Calculated properties

We ran r²SCAN on Ca$_{2}$CuP [P2$_{1}$/m] and found that its atomic volume is 22.2 Å^3/atom.

We ran r²SCAN on alpha-MoSi2 [I4/mmm] and found that its number of electrons in occupied 4d states per Mo atom is 5.7, its mean energy of the filled molybdenum 4d states measured from the Fermi level is -3.11 eV, its number of electrons in occupied 3p states per Si atom is 2.6 and its mean energy of the filled silicon 3p states measured from the Fermi level is -4.79 eV.

We ran r²SCAN on LiAgPu$_{2}$S$_{4}$ [P2/m] and found that its magnetisation μ$_{0M}$ is 0.67 T.

We ran r²SCAN on Sr4In2Ga [R-3m] and found that its ħω_p is 1.74 eV, its square root of the mean-square Fermi velocity is 3.12 ×10⁵ m/s, its interconnect figure of merit ρλ is 57.2 ×10⁻¹⁶ Ω m², its minimum plasma energy ħω_p is 1.72 eV, its maximum plasma energy ħω_p is 1.75 eV and its product of bulk resistivity and mean free path (ρ$_{0λ}$) along the optimal axis is 56.1 ×10⁻¹⁶ Ω m².